DFT results

Formula; Symmetry; Case; Method; Remark; Result
Os; P63/mmc, hexagonal; unsupported (0001) film with a thickness of 1.08 nm, made, 5 atomic layers thick, top surface covered by an ordered chlorine overlayer at 7.7 atoms nm⁻²; r²SCAN; -; "perpendicular offset Δz of Cl above the highest-lying atom of the film 2.05 Å; smallest Cl adatom–Os nearest-neighbour separation 2.40 Å"
C_Si near the nitrided SiO2/4H-SiC(11-20) heterointerface; -; 2.3 Å from interface 1 inside the 4H-SiC, coordinated by 3 C and 1 N; HSE06; one site in one model; "total spin magnetic moment (q = -2) 0.00 μ_B; nearest-neighbour distance of the C atom (C–C), q = -2 1.586 Å; atomic charge of C in the intrinsic atomic orbital basis, charge state -2 -0.25 e"
Mo; Im-3m, cubic; W_Mo-H_i pair, 108-site supercell, pair separation 3.62 Å, 1 common host neighbor, H coordinated by 4 Mo; RPBE on rescaled r2SCAN geometries; not checked against measurements; binding energy (positive for attraction) -0.001 eV
Nb4N3; I4/mmm; interstitial Pt; RPBE on r2SCAN geometries; not checked against measurements; heat of solution of Pt from bulk platinum 3.80 eV